Simulation summary

Within PBEsol, the (001) surface plane of Pb2O3 (lead oxide) in P21/c, monoclinic (d_slab = 10.8 Å) is found to have a calculated band gap of 0.90 eV.
A neutral U-on-Na antisite (U_{Na}) in beta2-Na2UF6 (27-atom supercell, elemental reference states) was studied in r²SCAN-L (remark: doubtful: it includes the strain energy of another functional's geometry), where its E_f equals -1.62 eV.
Within LDA, the (11-20) surface plane of Mg2Ag3In intermetallic in P-3m1, trigonal (d_slab = 4.7 Å) (remark: doubtful) is found to have an average DOS within approximately ±0.2 eV of the Fermi level of 0.332 states/eV per atom.
K3InBr4 (potassium indium bromide) in I4/mmm, tetragonal was studied in MACE-MPA-0 (machine-learned potential), where its stiffness matrix element C44 equals 4.42 GPa, its polycrystalline Poisson's ratio ν (Hill average) equals 0.309, its isotropic aggregate VP equals 2.841 km s⁻¹, its polycrystalline transverse sound velocity equals 1.493 km s⁻¹ and its elastic-constant Debye temperature TD equals 148.0 K.
A (001) slab of MoCoGe (molybdenum cobalt germanide) (approximately 14 Å thick, indexed in the ordered unit cell, with Ta on the outermost Mo sites) was studied in PBEsol, where its average DOS within approximately ±0.2 eV of the Fermi level equals 0.966 states/eV per atom and its spin polarisation of the electronic states near the Fermi level equals -2.13 %.
Within BEEF-vdW, the (110) surface plane of In2NAs in Pmc21, orthorhombic (d_slab = 13.5 Å) is found to have a valence band maximum below the vacuum level of 5.16 eV.
Within r2SCAN, the (001) surface plane of Ti5O2 (titanium oxide) in C2/c, monoclinic (d_slab = 10.7 Å) is found to have a γ_surf of 2.22 J/m2.
Within r2SCAN, a neutral Ni-on-Ga antisite (Ni_{Ga}) in Ni9Ga2As (nickel gallium arsenide) in P4/mmm, tetragonal (48-atom supercell, elemental reference states) is found to have an E_f of 1.57 eV.
Cu substituting for Pt (Cu_{Pt}) in Sc4PtAu2Zn intermetallic in R-3m, rhombohedral (1 of 4 replaced) was studied in LDA (remark: doubtful: it includes the strain energy of another functional's geometry), where its substitution energy equals 2.05 eV.
Within BEEF-vdW, a (10-11) slab of Ti4Mo3 intermetallic (approx. thickness: 11 Å, orientation: {433} (parent cubic basis), substitution: Hf for outermost Ti) is found to have a vacuum work function of 3.30 eV.
Within BEEF-vdW, TaAu4 intermetallic in I4/m, tetragonal is found to have an average DOS within approximately ±0.4 eV of the Fermi level of 0.711 states/eV per atom.
Within r2SCAN, Ge substituting for Sb (Ge_{Sb}) (site 1 of 2) in In6NPSb4 in Pmm2, orthorhombic (1 of 8 replaced) is found to have a unit-cell edge length a of 4.255 Å, a b-axis length of 13.17 Å, a lattice constant c of 6.181 Å, an average nearest-neighbor distance at the 4-coordinate dopant site of 2.633 Å and a volumetric strain based on volume per atom of -2.048 %.